HSE06 on r²SCAN geometries run on amorphous indium zinc oxide with an atomic In:Zn ratio of 1:5, O atom (bonded to 2 In and 2 Zn; 2.80 Å from the defect) at an O vacancy holding two H (charge +2; as one H on metal and a hydroxyl; the missing O was bonded to 2 In and 2 Zn; nearest metals Zn at 1.9 Å, Zn at 1.9 Å, In at 2.6 Å, In at 2.9 Å and Zn at 3.3 Å) (remark: such values missed their lab check; a learned potential made the glass) finished: quadrupole coupling C_Q of ¹⁷O = 2.86 MHz
ωB97M-V//r²SCAN+rVV10 run on AlMe2(OiPr) adsorbed on hydroxylated monoclinic HfO2(001), with 7.6 bridging OH per nm², coverage 0.95 per nm², intact (remark: not checked against measurements; counts from the monomer, though the vapour can be largely dimers) finished: adsorption energy (negative if bound) = -2.90 eV
LAK on r²SCAN geometries run on InAlP2 (P-4m2) with S on 6.25% of the P sites (1.4×10²¹ cm⁻³), ordered alloy, periodic array of neutral dopants, at the undoped r2SCAN lattice, no spin-orbit coupling (remark: not checked against measurements) finished: band velocity relative to the undoped band's (corrected for the array's band folding, at the Fermi surface) = 1, spectral weight kept by the unfolded band (at the Fermi surface) = 91 %, share of the band on S (at the Fermi surface) = 4.2 %, share of the band on the replaced atom before doping (at the Fermi surface) = 2.2 %
r²SCAN+rVV10 run on α-cristobalite SiO₂(101) slab bearing 4.9 single silanols (≡Si-OH) per square nanometer of surface, band of the rock of CH3 bonded to Si (the highest in wavenumber of 3 such; 3 modes per cell) at the reacting site before the step O-SiMe3* + SiH2Cl2 → O-SiH2Cl* + SiMe3Cl (earlier: SiMe3(NMe2) binds at O-H and loses NMe2 as HNMe2), lateral cell size 1.6 nm² (remark: such values missed their lab check in r2SCAN+rVV10) finished: harmonic wavenumber of the band's lowest mode = 852 cm-1, harmonic wavenumber of the band's highest mode = 875 cm-1, harmonic wavenumber (as seen by a field normal to the surface) = 873 cm-1, harmonic wavenumber (as seen by a field parallel to the surface) = 857 cm-1
r²SCAN+rVV10//rev-vdW-DF2 run on MoF₆* dissociation to MoF₅* + F* on CH₃/Mo(110) with 3.6 CH₃ species/nm², simulation cell of 1.12 nm² in the surface plane (remark: the same calculation in rev-vdW-DF2 missed its lab check on clean surfaces' barriers; it may split as it lands; the saddle is mainly another motion than the bond's breaking; further bonds break past the saddle) finished: activation barrier from the adsorbed reactant = 0.55 eV
DFT (r2SCAN) run on W diffusion along the (11-22)[1-100] symmetric tilt grain boundary in hcp Ru (remark: this method missed its lab check) finished: activation energy including any defect formation (along [1-100]) = 4.25 eV, activation energy including any defect formation (along [11-2-3]) = 3.65 eV, activation energy in the easiest direction minus the bulk's = -1.62 eV, activation energy in the easiest direction minus the bulk's, plus the segregation energy = -1.78 eV
HSE06 on r²SCAN+rVV10 geometries run on Pca2₁ ZrO₂ with 6.25% La on cation sites, compensated by vacancies on 1.56% of O sites, Zr₃₀La₂O₆₃ SQS (one configuration), (001) film strained biaxially by +1%, collective polarization reversal, anions crossing the cation planes, Pbcm-mediated finished: calculated band gap (at the transition state) = 4.75 eV
r²SCAN+rVV10 run on antipolar orthorhombic ZrO₂ (space group Pbca) doped with Al on 6.25% of cation sites and compensating vacancies on 1.56% of O sites, dopants filling successive adjacent cation planes stacked along the polar-phase c axis, unstrained Zr₃₀Al₂O₆₃ supercell (remark: not checked against measurements) finished: shortest edge of the pseudocubic cell = 5.019 Å, middle edge of the pseudocubic cell = 5.066 Å, longest edge of the pseudocubic cell = 5.228 Å
DD-r²SCAN + one-dimensional multiphonon theory with HSE06 coupling run on monoclinic zirconium oxide (P2₁/c), N interstitial, overall spin moment 1 μB when the defect charge is 0, 0 μB when it is -1, metastable arrangement when it is 0 (remark: one charge is never the lowest (negative U); depends on where the coupling is taken; such values missed their lab check badly, and real capture can be far faster) finished: direct multiphonon capture cross-section at 300 K (electron capture at charge 0) = 5e-22 cm²
PBE0-D3(BJ)/SMD//B3LYP-D4 run on acid hydrolysis of the Si–O bond in SiF₃-OHf(OH)₃ (hafnium silicate cluster model) with H₃O⁺ in aqueous solution, with 3 extra explicit water molecules and 1 M etchant, via an associative route (remark: this method missed its lab check; the metal has fewer neighbors than in many solids, so may react far more easily than its film; the metal may hold too few waters; forms with a further bridge, which can be much lower, were left out) finished: Gibbs energy barrier at 25 °C (largest rise from the reactants or any minimum reached first) = 47.4 kJ/mol, log10 of the Eyring rate per bond in s⁻¹ (25 °C, 1 mol/L of etchant) = 4.5
harmonic transition-state theory on RPBE//rev-vdW-DF2 run on reaction Cu(Me-amd)* → Cu* + Me-amd* on Al-terminated θ-CuAl2(001) precovered with 2.2 Me-amd per nm², 1.83 nm² cell, Me-amd: N,N'-dimethylacetamidinate (remark: the surface itself rearranges; it may split as it lands; the layer has a lower arrangement that the search missed; the saddle has no imaginary mode on a rigid slab; may be too fast, as any rise to the separated fragments isn't counted) finished: log10 of the forward rate constant in s⁻¹ (200 °C) = 13.0, log10 of the forward rate constant in s⁻¹ (300 °C) = 13.1, log10 of the forward rate constant in s⁻¹ (400 °C) = 13.1
hybrid DFT (HSE06) run on B4 zinc(II) oxide, Cu incorporated on the Zn sublattice neighboring S incorporated on the O sublattice, charge +1, spin 1, about Cs symmetry, nucleus: S with 1 Cu at 2.24 Å and 3 Zn at 2.29 Å, part of the defect, 2.24 Å from the atom with the most spin (remark: the isotropic part lacks core polarization) finished: principal ³³S hyperfine value (smallest in size) = -2.67 MHz, principal ³³S hyperfine value (middle in size) = -4.66 MHz, principal ³³S hyperfine value (largest in size) = 56.0 MHz
ωB97M-V/SMD//B3LYP-D4 run on HF attack on a Ge(OH)₃-OGe(OH)₃ cluster representing GeO₂ with Ge–O bond rupture in aqueous medium, 1 extra explicit H2O, etchant concentration 1 mol/L, stepwise via adduct (remark: this method missed its lab check) finished: Gibbs energy of the reactant complex relative to the separated reactants (25 °C) = 16.3 kJ/mol, Gibbs energy of the first transition state relative to the separated reactants (Ge-F forms and H transfer, 25 °C) = 35.3 kJ/mol, Gibbs energy of the first intermediate relative to the separated reactants (adduct, 25 °C) = 24.5 kJ/mol, Gibbs energy of the second intermediate relative to the separated reactants (adduct, 25 °C) = 4.3 kJ/mol, Gibbs energy of the third transition state relative to the separated reactants (2 H transfers, 25 °C) = 34.7 kJ/mol, Gibbs energy of the third intermediate relative to the separated reactants (adduct, 25 °C) = 10.3 kJ/mol
rev-vdW-DF2 run on bare Cu(111), band of the antisymmetric C-H stretch of CH3 bonded to N (2 modes per cell) at the reacting site after the step SiMe3(NMe2) → SiMe3* + NMe2*, 0.9 nm² cell (remark: not checked against measurements; the product may have lower forms) finished: infrared intensity (per cell, field normal to the surface) = 5.0 km/mol
ωB97M-V//r²SCAN+rVV10 run on Ge(100)-(2×1), with one H on each dimer atom, reaction Ge-H* + Ti(OiPr)4 → Ge-OiPr* + TiH(OiPr)3 (ligand's swap with surface hydrogen), 1.28 nm² cell (remark: not checked against measurements; crowded by its periodic images) finished: activation barrier (from the adsorbed state) = 1.33 eV, transition-state energy (relative to the separated reactants) = 0.40 eV, reverse barrier (from the adsorbed products) = 0.28 eV
r²SCAN+rVV10 run on 6-atom Ru cluster on CH₃-terminated Si(111), with one CH₃ per top-layer Si atom, lowest-energy 3D or upright configuration (remark: may include a change of the surface itself; an atom lies within the surface; the lowest form lies wholly beneath the top layer) finished: shortest Ru-Ru distance within the cluster = 2.79 Å, shortest distance to a surface Si atom = 2.30 Å, net Hirshfeld spin moment on the cluster = 0.0 μB, adhesion energy against the free cluster frozen in this shape (positive if bound) = 26.60 eV
ωB97M-V//ωB97X-D3(BJ) run on the reactant complex of the gas-phase oxidative addition MoHCp(CO)2 + SiH2Cl2 → MoH(SiH2Cl)CpCl(CO)2, singlet (remark: not checked against measurements) finished: enthalpy at 298 K relative to the separated reactants = -162.1 kJ/mol
hybrid DFT (HSE06) run on β-Ga2O3 (C2/m), Li on Ga's site next to Zr on Ga's site, in its lowest form at each charge (remark: the supercell may bias an open shell's anisotropy; not checked against measurements) finished: change in formation energy at a hydrostatic volume change of -1.5% (charge +1, Fermi level at the valence band top) = 178 meV, change in formation energy at a hydrostatic volume change of +1.5% (charge +1, Fermi level at the valence band top) = -182 meV, change in formation energy at -2% biaxial strain in the (001) plane (charge +1, Fermi level at the valence band top) = 345 meV, change in formation energy at +2% biaxial strain in the (001) plane (charge +1, Fermi level at the valence band top) = -330 meV, change in formation energy at -1% strain under uniaxial stress along [100] (charge +1, Fermi level at the valence band top) = 58 meV, change in formation energy at +1% strain under uniaxial stress along [100] (charge +1, Fermi level at the valence band top) = -58 meV
DFT (r2SCAN) run on N-vacancy defect near the interface between Al₂O₃ and GaN(0001), depth 0.9 Å in the GaN, N-polar (000-1) face against Al₂O₃, interface 2 (remark: one site in one model; a metastable level in HSE06; the same calculation in HSE06 missed its lab check) finished: transition level above valence band of GaN (+2/+1) = 0.19 eV
r²SCAN+rVV10 run on bare tetragonal W2N(001), of the β-Mo2N type, etch step *W + *NH2 + HF(g) → *W-F + NH3(g) (HF turning NH2 into NH3; once the site has reacted with 2 HF), lateral cell area of 1.46 nm² (remark: not checked against measurements; a better way to the gas may need less; a higher saddle may lie on the way; the surface is metastable, as it has a lower form) finished: overall barrier (largest rise from any state to a later one, desorption included) = 1.96 eV
r²SCAN with half a core hole run on amorphous phase of InGaZnO₄ (3 K/ps quench), mean spectrum of 8 random O atoms, defect-free, melt-quenched sample 5, broadened by 1 eV, energy scale aligned to the experimental peak of ZnO (remark: such values missed their lab check; a learned potential made the glass) finished: onset of the O K-edge absorption (where the cross-section reaches 0.25 Mb) = 531.84 eV, centroid of the O K-edge absorption (over 528 to 548 eV) = 538.90 eV, peak energy of the O K-edge absorption (1st of 2 peaks) = 535.2 eV, peak energy of the O K-edge absorption (2nd of 2 peaks) = 537.3 eV
ωB97M-V//ωB97X-D3(BJ) run on gas-phase ion-pair formation e⁻ + Ti(OMe)4(NHMe2) → Ti(OMe)4⁻ + HNMe2⁺ + e⁻ (remark: not checked against measurements) finished: thermochemical threshold energy at 0 K = 8.31 eV
r²SCAN with half a core hole run on amorphous gallium zinc oxide with an atomic Ga:Zn ratio of 5:1, O atom (neighbours Ga at 1.94 Å (which has 3 O), Zn at 2.01 Å (4 O), Ga at 2.03 Å (4 O), Ga at 2.05 Å (5 O); 2.3 Å from the defect) at an O vacancy (charge 0; the missing O was bonded to 3 Ga; nearest metals Ga at 1.5 Å, Ga at 1.6 Å, Ga at 2.1 Å, Ga at 3.6 Å and Ga at 3.7 Å) (remark: such values missed their lab check; a learned potential made the glass) finished: shift of the onset of the O K-edge absorption (relative to the same atom without the defect) = -0.54 eV, shift of the centroid of the O K-edge absorption (relative to the same atom without the defect) = -0.40 eV
LAK on r²SCAN geometries run on amorphous In-Ga-Zn-O (In:Ga:Zn = 5:1:3), O atom (bonded to 2 In and 1 Ga; 2.54 Å from the defect) at interstitial H (charge +1; as a hydroxyl; nearest metals Ga at 2.5 Å, In at 2.6 Å, In at 2.6 Å, In at 2.9 Å and In at 3.1 Å) (remark: such values missed their lab check; a learned potential made the glass) finished: quadrupole coupling C_Q of ¹⁷O = 4.67 MHz